Calculated properties

We ran r2SCAN on alpha-MgAgSb and found that its mass per unit volume is 6.26 g cm⁻³ and its formation energy ΔEcp relative to the most competing phases is 22 meV per atom.

We ran r2SCAN+U on Mn15GeO4F24 [Cm] and found that its net magnetization is 0.00 μB per atom.

When AlCr2O6 [P321] is calculated with r2SCAN, the largest atomic magnetic moment is 1.68 μB, the μ_0M_s is 0.43 T, the magnitude of the spin polarisation of the Fermi-level density of states is 100 % and the energy advantage of parallel spin alignment over the best alternative arrangement is 78 meV per magnetic atom.

We ran r2SCAN on Gd3InO [Pm-3m] and found that its K0 is 83 GPa.

We ran r2SCAN on AgCoS2 [R-3m] and found that its mass per unit volume is 5.59 g cm⁻³ and its cohesive energy is 3.78 eV per atom.

When ScMoO4 [Pbcn] is calculated with PBE0, the calculated E_gap is 2.21 eV.

When Bi24CuSb7Te48 [Cm] is calculated with r2SCAN+rVV10, the K0 is 26 GPa.

When Tl2Hg5Te8 [I-4m2] is calculated with r2SCAN+rVV10, the mass per unit volume is 7.64 g cm⁻³, the formation energy ΔEcp relative to the most competing phases is 32 meV per atom and the cohesive energy is 2.05 eV per atom.